DFT results

Within DFT (LDA), orthorhombic CdZn2Se3 [Imm2] (pressurized to 2 GPa) is found to have a computed band-gap energy of 0.95 eV.